Relaxed structures from a DFT study of interstitial O at the C core of the basal 90° Shockley partial in SiC (P63mc)

They can include metastable forms and reference structures, such as a clean host or a free molecule. Learned potentials proposed many of the starting structures, and made any amorphous part.

The host after the guest has left (448 C and 448 Si atoms), relaxed in r2SCAN:
896
Lattice="19.5527 -20.1928 -1.5565 17.7566 20.1928 1.5522 0 0 12.3107" pbc="T T T"
Si 8.963 -2.382 -0.178
C 8.879 -5.495 -0.052
C 17.583 -17.965 -0.019
Si 19.375 -17.343 -0.015
C 19.46 -15.451 -0.014
Si 15.943 -14.794 -0.015
Si 21.249 -14.827 -0.012
C 15.972 -12.903 -0.014
C 21.287 -12.924 -0.013
Si 14.208 -12.272 -0.014
Si 19.515 -12.288 -0.014
Si 24.86 -12.319 -0.013
C 14.205 -10.398 -0.014
C 19.521 -10.396 -0.013
C 24.868 -10.404 -0.012
Si 12.429 -9.787 -0.015
Si 17.742 -9.763 -0.013
Si 23.086 -9.759 -0.012
Si 28.434 -9.759 -0.012
C 12.408 -7.912 -0.019
C 17.717 -7.87 -0.012
C 23.075 -7.847 -0.01
C 28.441 -7.83 -0.008
Si 8.878 -7.353 -0.031
Si 14.167 -7.277 -0.013
Si 19.487 -7.24 -0.011
Si 24.856 -7.199 -0.009
Si 30.233 -7.203 -0.017
C 14.122 -5.399 -0.01
C 19.431 -5.35 -0.011
C 24.827 -5.287 -0.005
C 30.258 -5.286 -0.023
Si 10.637 -4.882 -0.018
Si 5.396 -4.826 -0.029
Si 15.867 -4.743 -0.009
Si 21.197 -4.707 -0.011
Si 32.078 -4.687 -0.015
Si 26.616 -4.618 0.03
C 10.639 -3.05 -0.006
C 5.471 -2.941 -0.033
C 15.763 -2.852 -0.003
C 21.082 -2.812 -0.015
C 32.161 -2.781 -0.021
Si 3.769 -2.247 -0.005
Si 13.977 -2.247 -0.001
Si 19.262 -2.197 -0.011
Si 24.639 -2.117 0.009
Si 30.373 -2.106 -0.032
C 4.016 -0.353 0.042
C 13.775 -0.359 0.019
C 19.059 -0.312 -0.011
C 36.006 -0.304 -0.016
C 26.562 -2.684 0.089
Si 5.866 0.241 0.07
Si 11.977 0.233 0.056
Si 27.17 0.537 0.368
Si 9.401 0.203 1.199
C 8.06 -2.987 1.401
Si 25.079 0.533 1.401
C 20.237 -17.983 1.528
C 22.127 -15.471 1.528
C 16.81 -15.431 1.523
Si 23.93 -14.86 1.529
Si 18.588 -14.808 1.523
C 13.328 -12.88 1.525
C 18.625 -12.912 1.524
C 23.958 -12.946 1.526
Si 16.858 -12.279 1.524
Si 22.183 -12.299 1.526
C 11.55 -10.409 1.526
C 16.859 -10.395 1.525
C 22.192 -10.397 1.527
C 27.541 -10.408 1.526
Si 9.773 -9.811 1.522
Si 15.083 -9.771 1.526
Si 20.409 -9.763 1.527
Si 25.762 -9.756 1.527
C 9.763 -7.946 1.511
C 15.058 -7.887 1.526
C 20.389 -7.862 1.528
C 25.761 -7.833 1.529
Si 11.526 -7.323 1.526
Si 16.82 -7.252 1.527
Si 22.166 -7.227 1.528
Si 27.547 -7.187 1.535
C 6.252 -5.462 1.51
C 11.501 -5.458 1.531
C 16.766 -5.367 1.529
C 22.115 -5.332 1.529
C 27.554 -5.267 1.545
Si 8.021 -4.878 1.471
Si 13.235 -4.779 1.529
Si 18.522 -4.724 1.529
Si 23.889 -4.677 1.532
Si 29.382 -4.654 1.531
C 2.87 -2.881 1.527
C 13.153 -2.887 1.54
C 18.408 -2.832 1.53
C 23.773 -2.782 1.533
C 29.453 -2.757 1.53
Si 6.328 -2.377 1.508
Si 11.383 -2.305 1.526
Si 16.607 -2.213 1.535
Si 21.935 -2.176 1.53
Si 33.114 -2.172 1.522
C 1.327 -0.321 1.537
C 16.407 -0.327 1.542
C 21.693 -0.294 1.527
C 33.36 -0.279 1.495
Si 3.124 0.298 1.544
Si 19.894 0.328 1.535
Si 35.161 0.337 1.517
Si 29.927 0.396 1.52
C 8.98 2.068 1.459
C 3.36 2.186 1.548
C 14.4 2.189 1.541
C 19.729 2.22 1.539
C 24.914 2.384 1.549
Si 10.773 2.762 1.532
Si 16.166 2.829 1.54
Si 21.472 2.863 1.537
Si 31.861 2.895 1.539
C 5.259 4.686 1.545
C 10.694 4.662 1.538
C 16.078 4.719 1.54
C 21.4 4.747 1.543
C 31.925 4.781 1.539
Si 7.074 5.282 1.54
Si 12.478 5.323 1.543
Si 17.846 5.357 1.54
Si 23.15 5.4 1.549
Si 28.429 5.458 1.545
C 7.085 7.215 1.541
C 12.448 7.233 1.543
C 17.803 7.252 1.541
C 23.12 7.278 1.546
C 28.428 7.323 1.541
Si 10.658 7.857 1.542
Si 16.018 7.874 1.541
Si 21.343 7.883 1.542
Si 26.652 7.912 1.547
C 10.66 9.776 1.544
C 16.008 9.768 1.542
C 21.328 9.761 1.54
C 26.643 9.772 1.539
Si 14.23 10.407 1.543
Si 19.557 10.392 1.541
Si 24.867 10.377 1.539
C 24.864 12.245 1.533
C 14.249 12.312 1.545
C 19.567 12.283 1.541
Si 16.037 12.93 1.543
Si 21.342 12.89 1.538
C 16.09 14.824 1.544
C 21.38 14.772 1.537
Si 17.884 15.447 1.543
C 17.995 17.343 1.545
Si 16.249 17.994 1.544
Si 27.659 -2.092 1.605
C 11.139 -0.418 1.592
Si 14.598 0.296 1.56
C 30.086 2.289 1.555
Si 5.198 2.788 1.553
Si 26.665 2.99 1.599
C 26.668 4.845 1.571
C 6.621 -0.521 1.668
C 28.157 -0.239 1.734
C 8.011 -0.429 2.365
Si 8.881 -7.353 3.045
C 8.875 -5.492 3.025
C 5.459 -2.98 3.046
Si 8.8 -2.491 3.006
Si 24.68 -2.121 3.042
C 24.41 -0.238 2.998
C 30.82 -0.247 3.011
Si 22.554 0.358 3.046
Si 32.564 0.362 3.047
C 17.578 -17.964 3.06
Si 19.371 -17.341 3.064
C 19.457 -15.449 3.063
Si 15.953 -14.78 3.063
Si 21.247 -14.825 3.064
C 15.979 -12.895 3.064
C 21.285 -12.923 3.064
Si 14.21 -12.274 3.066
Si 19.514 -12.288 3.064
Si 24.861 -12.317 3.062
C 14.206 -10.4 3.065
C 19.52 -10.396 3.065
C 24.869 -10.402 3.065
Si 12.431 -9.791 3.064
Si 17.741 -9.764 3.065
Si 23.086 -9.759 3.066
Si 28.434 -9.757 3.067
C 12.413 -7.92 3.062
C 17.716 -7.871 3.066
C 23.075 -7.847 3.067
C 28.441 -7.828 3.074
Si 14.168 -7.274 3.064
Si 19.486 -7.241 3.067
Si 24.857 -7.2 3.068
Si 30.233 -7.203 3.075
C 14.123 -5.395 3.066
C 19.43 -5.351 3.068
C 24.829 -5.29 3.068
C 30.26 -5.286 3.082
Si 5.39 -4.851 3.056
Si 10.616 -4.842 3.059
Si 15.867 -4.74 3.069
Si 21.195 -4.708 3.068
Si 32.084 -4.695 3.071
Si 26.619 -4.62 3.074
C 10.568 -2.934 3.066
C 15.763 -2.847 3.073
C 21.076 -2.816 3.068
C 32.18 -2.8 3.074
C 26.57 -2.688 3.076
Si 3.757 -2.266 3.066
Si 13.974 -2.232 3.08
Si 19.259 -2.198 3.071
Si 30.41 -2.11 3.067
C 3.925 -0.366 3.087
C 13.746 -0.347 3.099
C 19.047 -0.314 3.068
C 35.998 -0.303 3.069
Si 5.686 0.233 3.092
Si 0.5 0.319 3.086
Si 11.912 0.261 3.132
Si 17.249 0.314 3.079
C 6.089 2.099 3.079
C 11.704 2.155 3.081
C 17.076 2.208 3.079
C 22.357 2.245 3.079
C 32.713 2.256 3.072
C 27.53 2.377 3.145
Si 8.011 2.632 3.07
Si 2.495 2.826 3.09
Si 13.48 2.806 3.084
Si 18.83 2.844 3.076
Si 24.073 2.927 3.099
Si 34.489 2.872 3.071
Si 29.28 3 3.089
C 7.978 4.597 3.062
C 13.397 4.701 3.081
C 18.747 4.731 3.079
C 24.034 4.798 3.099
C 29.303 4.852 3.08
Si 9.772 5.28 3.08
Si 15.171 5.347 3.081
Si 20.505 5.371 3.08
Si 25.786 5.442 3.105
Si 31.073 5.438 3.078
C 9.763 7.212 3.08
C 15.131 7.248 3.081
C 20.466 7.259 3.08
C 25.772 7.308 3.09
Si 7.983 7.862 3.078
Si 13.341 7.871 3.081
Si 18.686 7.877 3.08
Si 23.995 7.898 3.084
Si 29.313 7.92 3.08
C 13.335 9.776 3.082
C 18.671 9.763 3.079
C 23.983 9.764 3.078
Si 11.555 10.424 3.082
Si 16.898 10.4 3.081
Si 22.21 10.384 3.079
C 11.567 12.348 3.085
C 16.914 12.297 3.081
C 22.214 12.265 3.077
Si 18.694 12.913 3.08
Si 23.989 12.858 3.07
Si 13.364 12.954 3.082
C 18.744 14.803 3.08
C 13.408 14.854 3.082
Si 20.526 15.417 3.077
Si 15.217 15.468 3.083
C 15.324 17.366 3.082
Si 18.896 17.975 3.083
Si 27.877 0.564 3.44
C 7.998 -0.39 3.785
C 8.013 -3.092 4.533
C 6.648 -0.524 4.5
Si 29.971 0.541 4.469
C 20.237 -17.98 4.599
C 22.127 -15.468 4.6
C 16.808 -15.433 4.602
Si 23.931 -14.857 4.597
Si 18.587 -14.809 4.603
C 13.325 -12.887 4.604
C 18.625 -12.912 4.603
C 23.959 -12.944 4.599
Si 16.858 -12.278 4.604
Si 22.183 -12.298 4.602
C 11.55 -10.409 4.603
C 16.859 -10.394 4.605
C 22.192 -10.396 4.604
C 27.54 -10.406 4.603
Si 9.773 -9.812 4.599
Si 15.083 -9.769 4.604
Si 20.41 -9.761 4.604
Si 25.761 -9.754 4.604
C 9.762 -7.949 4.586
C 15.057 -7.884 4.603
C 20.391 -7.86 4.605
C 25.759 -7.83 4.608
Si 11.522 -7.316 4.593
Si 16.82 -7.251 4.605
Si 22.168 -7.223 4.606
Si 27.542 -7.177 4.613
C 6.237 -5.493 4.594
C 11.496 -5.449 4.589
C 16.765 -5.366 4.607
C 22.122 -5.326 4.606
C 27.532 -5.243 4.624
Si 8.005 -4.924 4.576
Si 13.231 -4.773 4.603
Si 18.52 -4.724 4.607
Si 23.9 -4.669 4.605
Si 29.336 -4.603 4.607
C 2.88 -2.879 4.612
C 13.149 -2.887 4.607
C 18.405 -2.831 4.609
C 23.807 -2.767 4.596
C 29.335 -2.629 4.602
Si 6.331 -2.4 4.583
Si 11.375 -2.292 4.629
Si 16.604 -2.212 4.613
Si 21.947 -2.174 4.6
Si 33.125 -2.173 4.605
C 1.357 -0.323 4.634
C 16.406 -0.326 4.619
C 21.693 -0.294 4.577
C 33.36 -0.281 4.602
Si 14.598 0.298 4.63
Si 19.892 0.327 4.598
Si 35.159 0.338 4.611
Si 25.119 0.385 4.597
C 8.97 2.093 4.614
C 3.381 2.18 4.629
C 14.407 2.193 4.624
C 19.723 2.22 4.614
C 24.961 2.283 4.63
C 30.144 2.392 4.618
Si 5.228 2.766 4.629
Si 10.749 2.755 4.617
Si 16.169 2.831 4.62
Si 21.465 2.863 4.615
Si 31.894 2.938 4.613
C 5.271 4.674 4.621
C 10.699 4.67 4.619
C 16.082 4.721 4.619
C 21.397 4.748 4.619
C 26.666 4.832 4.647
C 31.944 4.81 4.615
Si 7.082 5.284 4.603
Si 12.48 5.327 4.62
Si 17.848 5.358 4.619
Si 23.144 5.412 4.625
Si 28.429 5.447 4.629
C 7.087 7.218 4.611
C 12.451 7.238 4.62
C 17.804 7.253 4.619
C 23.116 7.286 4.622
C 28.428 7.315 4.621
Si 10.661 7.863 4.618
Si 16.02 7.876 4.62
Si 21.341 7.885 4.619
Si 26.653 7.911 4.625
C 10.66 9.78 4.62
C 16.008 9.769 4.62
C 21.325 9.761 4.617
C 26.644 9.771 4.615
Si 14.231 10.41 4.62
Si 19.554 10.39 4.619
Si 24.868 10.376 4.615
C 24.864 12.246 4.61
C 14.249 12.316 4.621
C 19.563 12.279 4.618
Si 16.037 12.931 4.621
Si 21.337 12.883 4.617
C 16.09 14.825 4.621
C 21.372 14.761 4.615
Si 17.884 15.448 4.621
C 17.997 17.346 4.625
Si 16.247 17.994 4.624
Si 27.378 -2.064 4.671
C 11.115 -0.42 4.674
Si 3.177 0.291 4.655
Si 26.671 2.971 4.673
C 26.895 -0.233 4.795
Si 9.301 0.08 5.083
Si 8.867 -2.351 6.04
C 17.583 -17.964 6.135
Si 19.375 -17.342 6.138
C 19.46 -15.449 6.14
Si 15.942 -14.793 6.14
Si 21.25 -14.826 6.14
C 15.972 -12.902 6.141
C 21.287 -12.923 6.141
Si 14.208 -12.272 6.141
Si 19.515 -12.288 6.141
Si 24.858 -12.31 6.138
C 14.204 -10.398 6.141
C 19.521 -10.395 6.142
C 24.866 -10.398 6.143
Si 12.428 -9.786 6.141
Si 17.742 -9.763 6.142
Si 23.084 -9.757 6.143
Si 28.433 -9.758 6.143
C 12.407 -7.911 6.137
C 17.717 -7.87 6.143
C 23.074 -7.845 6.145
C 28.441 -7.829 6.147
Si 8.881 -7.367 6.128
Si 14.164 -7.272 6.141
Si 19.487 -7.24 6.144
Si 24.856 -7.198 6.147
Si 30.233 -7.203 6.139
C 8.882 -5.523 6.109
C 14.117 -5.393 6.143
C 19.431 -5.349 6.145
C 30.258 -5.286 6.133
Si 10.622 -4.854 6.134
Si 5.397 -4.845 6.137
Si 15.864 -4.74 6.146
Si 21.197 -4.706 6.144
Si 32.078 -4.687 6.141
C 5.477 -2.958 6.136
C 10.602 -3.007 6.136
C 15.759 -2.849 6.15
C 21.082 -2.811 6.142
C 32.16 -2.782 6.135
Si 19.261 -2.197 6.147
Si 30.372 -2.106 6.123
C 19.055 -0.312 6.149
C 24.233 -0.262 6.101
C 36.012 -0.304 6.143
C 30.642 -0.215 6.076
Si 22.49 0.349 6.126
Si 32.496 0.373 6.12
C 22.348 2.244 6.149
Si 8.027 2.741 6.129
C 7.979 4.662 6.145
C 24.827 -5.286 6.151
Si 26.616 -4.618 6.185
C 26.562 -2.684 6.244
Si 3.789 -2.252 6.151
Si 13.969 -2.237 6.152
Si 24.639 -2.117 6.165
C 4.116 -0.362 6.175
C 13.765 -0.351 6.168
Si 6.05 0.202 6.204
Si 0.5 0.322 6.157
Si 11.96 0.269 6.188
Si 17.24 0.314 6.162
C 6.161 2.11 6.16
C 11.712 2.165 6.164
C 17.073 2.207 6.161
C 32.701 2.258 6.151
C 27.518 2.353 6.224
Si 2.496 2.83 6.158
Si 13.482 2.813 6.163
Si 18.829 2.841 6.157
Si 24.068 2.931 6.152
Si 29.271 2.947 6.172
Si 34.484 2.869 6.152
C 13.4 4.707 6.16
C 18.746 4.729 6.159
C 24.031 4.8 6.157
C 29.297 4.82 6.166
Si 9.78 5.305 6.153
Si 15.173 5.348 6.158
Si 20.505 5.37 6.159
Si 25.785 5.44 6.179
Si 31.066 5.427 6.156
C 9.768 7.227 6.158
C 15.133 7.249 6.158
C 20.466 7.258 6.159
C 25.771 7.306 6.166
Si 7.983 7.867 6.152
Si 13.344 7.873 6.159
Si 18.686 7.876 6.159
Si 23.995 7.897 6.161
Si 29.313 7.92 6.158
C 13.337 9.776 6.16
C 18.671 9.762 6.158
C 23.982 9.762 6.155
Si 11.557 10.421 6.16
Si 16.898 10.399 6.16
Si 22.207 10.378 6.157
C 11.573 12.337 6.163
C 16.914 12.297 6.16
C 22.207 12.254 6.155
Si 23.98 12.841 6.153
Si 18.694 12.913 6.158
Si 13.367 12.952 6.163
C 18.745 14.803 6.159
C 13.414 14.85 6.165
Si 20.529 15.416 6.158
Si 15.22 15.467 6.162
C 15.331 17.365 6.164
Si 18.905 17.975 6.168
Si 27.17 0.537 6.523
Si 9.34 0.316 7.41
Si 8.012 -4.915 7.635
C 8.033 -3.094 7.573
Si 25.08 0.533 7.556
C 20.241 -17.982 7.676
C 22.129 -15.472 7.678
C 16.81 -15.431 7.678
Si 23.931 -14.859 7.674
Si 18.589 -14.808 7.678
C 13.329 -12.881 7.681
C 18.626 -12.912 7.68
C 23.96 -12.944 7.678
Si 16.859 -12.279 7.679
Si 22.183 -12.299 7.68
C 11.55 -10.411 7.681
C 16.859 -10.395 7.68
C 22.192 -10.397 7.682
C 27.54 -10.405 7.682
Si 9.773 -9.813 7.68
Si 15.083 -9.771 7.68
Si 20.409 -9.762 7.682
Si 25.76 -9.754 7.682
C 9.762 -7.951 7.672
C 15.058 -7.886 7.678
C 20.389 -7.862 7.683
C 25.76 -7.832 7.685
Si 11.521 -7.315 7.679
Si 16.82 -7.252 7.682
Si 22.165 -7.226 7.684
Si 27.547 -7.187 7.691
C 6.239 -5.486 7.673
C 11.493 -5.451 7.68
C 16.764 -5.366 7.683
C 22.115 -5.331 7.685
C 27.554 -5.267 7.701
Si 13.226 -4.772 7.68
Si 18.52 -4.724 7.684
Si 23.889 -4.676 7.687
Si 29.382 -4.654 7.686
C 2.884 -2.876 7.684
C 13.142 -2.882 7.688
C 18.404 -2.831 7.685
C 23.773 -2.782 7.689
C 29.452 -2.757 7.685
Si 6.363 -2.385 7.685
Si 11.361 -2.286 7.667
Si 16.599 -2.212 7.691
Si 21.935 -2.176 7.685
Si 33.114 -2.172 7.677
C 11.112 -0.4 7.704
C 1.364 -0.321 7.683
C 16.384 -0.327 7.706
C 21.692 -0.294 7.683
C 33.36 -0.279 7.65
Si 3.187 0.294 7.687
Si 14.559 0.292 7.724
Si 19.893 0.328 7.692
Si 35.161 0.338 7.671
Si 29.926 0.396 7.676
C 3.376 2.184 7.689
C 8.973 2.189 7.681
C 14.393 2.187 7.709
C 19.728 2.22 7.695
C 30.086 2.289 7.71
C 24.914 2.384 7.704
Si 5.215 2.776 7.682
Si 10.764 2.794 7.7
Si 16.161 2.826 7.702
Si 21.472 2.863 7.693
Si 31.861 2.896 7.695
C 5.266 4.684 7.686
C 10.705 4.691 7.698
C 16.076 4.717 7.699
C 21.4 4.747 7.699
C 26.668 4.845 7.726
C 31.924 4.782 7.695
Si 7.069 5.316 7.677
Si 12.483 5.334 7.698
Si 17.844 5.356 7.698
Si 23.15 5.4 7.704
Si 28.429 5.457 7.701
C 7.083 7.236 7.69
C 12.453 7.242 7.698
C 17.802 7.251 7.698
C 23.12 7.278 7.701
C 28.429 7.322 7.696
Si 10.661 7.865 7.699
Si 16.018 7.874 7.699
Si 21.343 7.88 7.698
Si 26.653 7.911 7.702
C 10.66 9.781 7.7
C 16.008 9.768 7.699
C 21.326 9.756 7.696
C 26.644 9.771 7.694
Si 14.231 10.408 7.701
Si 19.556 10.39 7.697
Si 24.867 10.372 7.695
C 24.862 12.237 7.69
C 14.249 12.313 7.701
C 19.565 12.28 7.697
Si 16.037 12.93 7.7
Si 21.339 12.884 7.695
C 16.091 14.824 7.7
C 21.377 14.765 7.694
Si 17.885 15.446 7.699
C 17.999 17.342 7.703
Si 16.252 17.994 7.701
Si 27.659 -2.092 7.76
Si 26.665 2.99 7.755
C 6.751 -0.544 7.894
C 28.156 -0.239 7.89
C 8.256 -0.528 8.638
Si 8.79 -2.362 9.065
C 17.58 -17.964 9.213
Si 19.374 -17.342 9.215
C 19.459 -15.45 9.217
Si 15.953 -14.78 9.218
Si 21.25 -14.827 9.217
C 15.979 -12.895 9.22
C 21.287 -12.924 9.219
Si 14.21 -12.274 9.221
Si 19.515 -12.289 9.219
Si 24.858 -12.314 9.219
C 14.206 -10.4 9.22
C 19.521 -10.396 9.221
C 24.867 -10.401 9.221
Si 12.431 -9.79 9.218
Si 17.741 -9.765 9.22
Si 23.085 -9.758 9.221
Si 28.433 -9.759 9.224
C 12.412 -7.92 9.213
C 17.716 -7.871 9.221
C 23.075 -7.846 9.222
C 28.44 -7.829 9.231
Si 8.88 -7.351 9.208
Si 14.167 -7.276 9.216
Si 19.486 -7.241 9.222
Si 24.857 -7.2 9.224
Si 30.233 -7.203 9.231
C 8.874 -5.498 9.191
C 14.121 -5.398 9.215
C 19.429 -5.351 9.223
C 24.829 -5.29 9.223
C 30.259 -5.287 9.238
Si 5.398 -4.832 9.217
Si 10.606 -4.827 9.203
Si 15.864 -4.741 9.222
Si 21.195 -4.708 9.223
Si 32.084 -4.695 9.227
Si 26.619 -4.621 9.23
C 5.477 -2.954 9.226
C 10.559 -2.93 9.208
C 15.756 -2.847 9.227
C 21.075 -2.816 9.223
C 32.18 -2.8 9.229
C 26.57 -2.688 9.232
Si 3.775 -2.254 9.225
Si 13.961 -2.24 9.23
Si 19.257 -2.198 9.225
Si 24.681 -2.121 9.197
Si 30.41 -2.11 9.222
C 3.971 -0.355 9.244
C 19.042 -0.314 9.223
C 36.004 -0.302 9.217
C 24.411 -0.238 9.153
C 30.82 -0.247 9.166
Si 0.51 0.319 9.228
Si 17.242 0.313 9.234
Si 22.555 0.358 9.201
Si 32.563 0.363 9.202
C 6.08 2.131 9.222
C 17.076 2.206 9.236
C 22.358 2.245 9.234
C 32.714 2.257 9.227
Si 2.5 2.824 9.233
Si 7.95 2.763 9.175
Si 13.46 2.79 9.248
Si 18.83 2.843 9.232
Si 34.489 2.872 9.225
Si 29.28 3 9.245
C 7.955 4.672 9.213
C 13.385 4.689 9.239
C 18.746 4.73 9.235
C 29.303 4.851 9.235
Si 9.765 5.296 9.231
Si 15.164 5.34 9.239
Si 20.504 5.371 9.237
Si 31.073 5.438 9.234
C 9.763 7.221 9.237
C 15.127 7.243 9.238
C 20.465 7.258 9.237
C 25.772 7.308 9.245
Si 7.981 7.867 9.234
Si 13.338 7.868 9.24
Si 18.686 7.876 9.236
Si 23.995 7.897 9.24
Si 29.313 7.919 9.236
C 13.334 9.774 9.24
C 18.671 9.762 9.236
C 23.982 9.762 9.235
Si 11.554 10.425 9.24
Si 16.898 10.399 9.237
Si 22.208 10.379 9.235
C 11.567 12.348 9.241
C 16.915 12.297 9.238
C 22.208 12.256 9.233
Si 23.981 12.847 9.229
Si 18.695 12.914 9.236
Si 13.364 12.954 9.239
C 18.747 14.804 9.237
C 13.408 14.854 9.238
Si 20.532 15.42 9.234
Si 15.217 15.468 9.238
C 15.324 17.366 9.237
Si 18.91 17.976 9.238
C 13.681 -0.358 9.281
Si 5.765 0.237 9.272
Si 11.799 0.23 9.311
C 11.671 2.132 9.254
C 27.53 2.377 9.301
Si 24.074 2.927 9.254
C 24.034 4.798 9.254
Si 25.786 5.442 9.26
Si 27.877 0.564 9.596
Si 8.311 0.218 10.456
Si 29.971 0.541 10.624
C 9.763 -7.948 10.747
Si 11.523 -7.319 10.745
C 11.498 -5.453 10.739
Si 8.012 -4.871 10.715
C 8.044 -3.007 10.668
C 21.694 -0.294 10.731
C 8.792 2.084 10.695
C 20.235 -17.981 10.755
C 22.126 -15.468 10.758
C 16.809 -15.434 10.757
Si 23.928 -14.856 10.758
Si 18.589 -14.81 10.758
C 13.325 -12.887 10.76
C 18.626 -12.913 10.759
C 23.958 -12.944 10.758
Si 16.859 -12.279 10.759
Si 22.182 -12.299 10.758
C 11.55 -10.409 10.758
C 16.859 -10.395 10.76
C 22.192 -10.397 10.76
C 27.54 -10.41 10.761
Si 9.773 -9.811 10.756
Si 15.083 -9.77 10.758
Si 20.41 -9.762 10.759
Si 25.761 -9.756 10.761
C 15.057 -7.885 10.757
C 20.391 -7.86 10.76
C 25.759 -7.831 10.763
Si 16.82 -7.252 10.759
Si 22.168 -7.224 10.761
Si 27.542 -7.178 10.769
C 6.25 -5.471 10.75
C 16.764 -5.367 10.761
C 22.122 -5.326 10.762
C 27.532 -5.243 10.78
Si 13.238 -4.791 10.756
Si 18.52 -4.724 10.762
Si 23.9 -4.67 10.76
Si 29.336 -4.603 10.763
C 2.877 -2.873 10.764
C 13.167 -2.909 10.764
C 18.403 -2.832 10.764
C 23.807 -2.767 10.752
C 29.335 -2.629 10.758
Si 11.399 -2.358 10.775
Si 6.36 -2.306 10.754
Si 16.601 -2.214 10.766
Si 21.947 -2.174 10.755
Si 33.125 -2.172 10.758
Si 27.378 -2.064 10.826
C 6.564 -0.41 10.823
C 1.349 -0.32 10.779
C 16.398 -0.328 10.772
C 33.362 -0.281 10.755
Si 3.163 0.295 10.795
Si 14.584 0.292 10.784
Si 19.894 0.327 10.751
Si 35.161 0.338 10.761
Si 25.12 0.385 10.752
C 3.37 2.184 10.78
C 14.403 2.185 10.778
C 19.725 2.219 10.768
C 24.961 2.283 10.785
C 30.144 2.391 10.773
Si 10.685 2.69 10.765
Si 5.205 2.781 10.777
Si 16.167 2.827 10.774
Si 21.467 2.863 10.77
Si 31.895 2.938 10.768
Si 26.672 2.972 10.828
C 10.659 4.625 10.774
C 5.262 4.685 10.775
C 16.078 4.716 10.775
C 21.398 4.748 10.774
C 26.666 4.832 10.802
C 31.944 4.81 10.771
Si 7.067 5.303 10.766
Si 12.458 5.301 10.775
Si 17.845 5.356 10.774
Si 23.144 5.413 10.781
Si 28.429 5.447 10.784
C 7.083 7.227 10.774
C 12.439 7.222 10.775
C 17.802 7.251 10.775
C 23.117 7.286 10.778
C 28.429 7.315 10.777
Si 10.656 7.86 10.776
Si 16.017 7.872 10.775
Si 21.341 7.885 10.776
Si 26.653 7.911 10.781
C 10.659 9.778 10.778
C 16.008 9.767 10.776
C 21.326 9.761 10.775
C 26.644 9.77 10.773
Si 14.23 10.408 10.777
Si 19.556 10.392 10.775
Si 24.868 10.376 10.772
C 24.864 12.244 10.768
C 14.249 12.315 10.777
C 19.566 12.282 10.775
Si 16.037 12.931 10.776
Si 21.34 12.889 10.772
C 16.091 14.826 10.776
C 21.378 14.77 10.772
Si 17.886 15.449 10.775
C 17.999 17.348 10.776
Si 16.249 17.995 10.776
C 11.001 -0.528 10.982
C 26.895 -0.233 10.951
C 9.455 -0.552 11.679
C 30.643 -0.215 12.231
C 24.234 -0.262 12.256
Si 0.491 0.321 12.308
Si 17.248 0.314 12.309
Si 22.49 0.349 12.281
Si 32.498 0.373 12.274
C 6.093 2.131 12.338
C 11.692 2.126 12.304
C 17.077 2.206 12.312
C 22.349 2.244 12.304
C 32.702 2.258 12.305
Si 7.952 2.71 12.28
Si 2.491 2.83 12.316
Si 13.473 2.8 12.308
Si 18.832 2.841 12.31
Si 24.068 2.931 12.308
Si 29.271 2.947 12.328
Si 34.486 2.868 12.307
C 7.965 4.634 12.304
C 13.387 4.693 12.313
C 18.747 4.729 12.313
C 24.031 4.8 12.312
C 29.297 4.82 12.321
Si 9.765 5.283 12.31
Si 15.166 5.342 12.312
Si 20.505 5.37 12.314
Si 25.785 5.44 12.334
Si 31.067 5.427 12.312
C 9.762 7.212 12.313
C 15.127 7.244 12.313
C 20.466 7.259 12.315
C 25.771 7.306 12.321
Si 7.981 7.861 12.315
Si 13.337 7.864 12.313
Si 18.686 7.877 12.314
Si 23.995 7.898 12.317
Si 29.313 7.921 12.313
C 13.335 9.769 12.314
C 18.672 9.763 12.313
C 23.983 9.764 12.312
Si 11.556 10.418 12.316
Si 16.898 10.4 12.314
Si 22.21 10.383 12.312
C 11.573 12.335 12.318
C 16.915 12.298 12.315
C 22.213 12.263 12.31
Si 18.695 12.915 12.313
Si 23.987 12.856 12.305
Si 13.367 12.951 12.318
C 18.746 14.806 12.314
C 13.414 14.85 12.319
Si 20.529 15.423 12.311
Si 15.22 15.467 12.316
C 15.331 17.365 12.316
Si 18.902 17.977 12.318
C 27.518 2.353 12.38
